First-principles data

With ωB97M-V/SMD//B3LYP-D4 with 12 explicit outer waters, we obtain for the aqueous-phase complexation reaction Ti(OH)$_{4}$(H$_{2}$O)$_{2}$ + C$_{9}$H$_{7}$NO ⇌ Ti(C$_{9}$H$_{6}$NO)(OH)$_{3}$(H$_{2}$O) + 2 H$_{2}$O (ligand, in any protonation state: 8-hydroxyquinolinate) (remark: not checked against measurements, and ωB97M-V/SMD's mean absolute error on binding constants is 1.8 log units) a log K value for the reaction at 25 °C of 13.0 and a standard-state reaction Gibbs free energy (25 °C) of -74.0 kJ/mol.
With LC-ωPBE-D3(BJ)/SMD//B3LYP-D4 with no outer waters and a literature proton hydration energy, we obtain for the aqueous complexation equilibrium Ge(OH)$_{5}$⁻ + H⁺ + Cl⁻ = GeCl(OH)$_{4}$⁻ + H$_{2}$O (remark: not checked against measurements, and ωB97M-V/SMD's mean absolute error on binding constants is 8.1 log units) a log K value for the reaction at 25 °C of 13.2.
With PBE0-D3(BJ)/SMD//B3LYP-D4 with no outer waters, we obtain for the reaction of [Hf(OH)$_{6}$]²⁻ with H$_{2}$O$_{2}$ in water to give [Hf(O$_{2}$)(OH)$_{4}$(H$_{2}$O)]²⁻ and H$_{2}$O (ligand, in any protonation state: peroxide) (remark: not checked against measurements, and ωB97M-V/SMD's mean absolute error on binding constants is 8.1 log units) a log K value for the reaction at 25 °C of 3.0.
With LC-ωPBE-D3(BJ)/SMD//B3LYP-D4 with no outer waters and a literature proton hydration energy, we obtain for the formation of [Ti(H$_{2}$PO$_{2}$)(OH)$_{3}$(H$_{2}$O)$_{2}$] from [Ti(OH)$_{4}$(H$_{2}$O)$_{2}$], H$_{2}$PO$_{2}$⁻ and H⁺ in aqueous solution with release of H$_{2}$O (ligand, in any protonation state: hypophosphite) (remark: not checked against measurements, and ωB97M-V/SMD's mean absolute error on binding constants is 8.1 log units) a log K value for the reaction at 25 °C of 13.3.
With DLPNO-CCSD(T)/CBS//B3LYP-D4 plus ωB97M-V/SMD solvation with no outer waters, we obtain for the reaction [Zr(OH)$_{2}$(H$_{2}$O)$_{6}$]²⁺ + C$_{2}$H$_{4}$O$_{2}$ ⇌ [Zr(C$_{2}$H$_{3}$O$_{2}$)(OH)(H$_{2}$O)$_{6}$]²⁺ + H$_{2}$O in aqueous solution (ligand, in any protonation state: acetate) (remark: not checked against measurements, and ωB97M-V/SMD's mean absolute error on binding constants is 8.1 log units) a log K value for the reaction at 25 °C of 0.9.
Calculations on [PtCl4(OH)2]2- + Cl- + H+ = [PtCl5(OH)]2- + H2O (aqueous) with PBE0-D3(BJ)/SMD//B3LYP-D4 with 12 explicit outer waters (remark: not checked against measurements, and ωB97M-V/SMD's mean absolute error on binding constants is 1.8 log units) yield a log K value for the reaction at 25 °C of 2.8.
Calculations on the aqueous-phase conversion of [SbF$_{4}$(OH)$_{2}$]⁻ to [SbF$_{5}$(OH)]⁻ by HF with release of H$_{2}$O with PBE0-D3(BJ)/SMD//B3LYP-D4 with no outer waters (remark: not checked against measurements, and ωB97M-V/SMD's mean absolute error on binding constants is 8.1 log units) yield a log K value for the reaction at 25 °C of 4.5.
Calculations on the substitution step from [MoO$_{2}$(OH)$_{2}$(H$_{2}$O)] + C$_{7}$H$_{6}$O$_{3}$ to [MoO$_{2}$(C$_{7}$H$_{5}$O$_{3}$)(OH)(H$_{2}$O)] + H$_{2}$O in water (ligand, in any protonation state: salicylate) with LC-ωPBE-D3(BJ)/SMD//B3LYP-D4 with no outer waters (remark: not checked against measurements, and ωB97M-V/SMD's mean absolute error on binding constants is 8.1 log units) yield a log K value for the reaction at 25 °C of 0.7.
With ωB97M-V/SMD//B3LYP-D4 with 12 explicit outer waters, we obtain for the reaction of [GeF$_{5}$(OH)]²⁻ with HF in water to give [GeF$_{6}$]²⁻ and H$_{2}$O (remark: not checked against measurements, and ωB97M-V/SMD's mean absolute error on binding constants is 1.8 log units) a log K value for the reaction at 25 °C of 4.6 and a standard-state reaction Gibbs free energy (25 °C) of -26.4 kJ/mol.
Calculations on the aqueous-phase complexation reaction TaO(OH)$_{3}$(H$_{2}$O)$_{2}$ + C$_{2}$H$_{2}$O$_{4}$ ⇌ Ta(C$_{2}$O$_{4}$)(OH)$_{3}$(H$_{2}$O) + 2 H$_{2}$O (ligand, in any protonation state: oxalate) with DLPNO-CCSD(T)/CBS//B3LYP-D4 plus ωB97M-V/SMD solvation with no outer waters (remark: not checked against measurements, and ωB97M-V/SMD's mean absolute error on binding constants is 8.1 log units) yield a log K value for the reaction at 25 °C of 10.3.
Calculations on the aqueous-phase conversion of [VO$_{2}$F(OH)]⁻ to [VO$_{2}$F$_{2}$]⁻ by HF with release of H$_{2}$O with r2SCAN-D4/SMD//B3LYP-D4 with no outer waters (remark: not checked against measurements, and ωB97M-V/SMD's mean absolute error on binding constants is 8.1 log units) yield a log K value for the reaction at 25 °C of 6.8.
Calculations on complex formation in aqueous solution according to [VO$_{2}$(H$_{2}$O)$_{4}$]⁺ + C$_{6}$H$_{8}$O$_{7}$ ⇄ [VO(C$_{6}$H$_{7}$O$_{7}$)(OH)(H$_{2}$O)]⁺ + 3 H$_{2}$O (ligand, in any protonation state: citrate) with r2SCAN-D4/SMD//B3LYP-D4 with 12 explicit outer waters (remark: not checked against measurements, and ωB97M-V/SMD's mean absolute error on binding constants is 1.8 log units) yield a log K value for the reaction at 25 °C of 3.3.
With r2SCAN-D4/SMD//B3LYP-D4 with no outer waters and a literature proton hydration energy, we obtain for the reaction of [Sn(OH)$_{4}$(H$_{2}$O)$_{2}$] with H⁺ and Cl⁻ in water to give [SnCl(OH)$_{3}$(H$_{2}$O)$_{2}$] and H$_{2}$O (remark: not checked against measurements, and ωB97M-V/SMD's mean absolute error on binding constants is 8.1 log units) a log K value for the reaction at 25 °C of 11.8.
With PBE0-D3(BJ)/SMD//B3LYP-D4 with no outer waters, we obtain for the aqueous-phase conversion of [Si(C$_{3}$H$_{2}$O$_{4}$)(OH)$_{3}$]⁻ to [Si(C$_{3}$H$_{2}$O$_{4}$)$_{2}$(OH)(H$_{2}$O)]⁻ by C$_{3}$H$_{4}$O$_{4}$ with release of H$_{2}$O (ligand, in any protonation state: malonate) (remark: not checked against measurements, and ωB97M-V/SMD's mean absolute error on binding constants is 8.1 log units) a log K value for the reaction at 25 °C of -0.2.
Calculations on the reaction [VO(O$_{2}$)(H$_{2}$O)$_{4}$]⁺ + H$_{2}$O$_{2}$ ⇌ [VO(H$_{2}$O$_{2}$)(O$_{2}$)(H$_{2}$O)$_{3}$]⁺ + H$_{2}$O in aqueous solution (ligand, in any protonation state: peroxide) with r2SCAN-D4/SMD//B3LYP-D4 with 12 explicit outer waters (remark: not checked against measurements, and ωB97M-V/SMD's mean absolute error on binding constants is 1.8 log units) yield a log K value for the reaction at 25 °C of -0.2.
With PBE0-D3(BJ)/SMD//B3LYP-D4 with 12 explicit outer waters, we obtain for the aqueous-phase complexation reaction Ti(OH)$_{4}$(H$_{2}$O)$_{2}$ + C$_{2}$H$_{5}$NO$_{2}$ ⇌ Ti(C$_{2}$H$_{4}$NO$_{2}$)(OH)$_{3}$(H$_{2}$O) + 2 H$_{2}$O (ligand, in any protonation state: acetohydroxamate) (remark: not checked against measurements, and ωB97M-V/SMD's mean absolute error on binding constants is 1.8 log units) a log K value for the reaction at 25 °C of 12.2.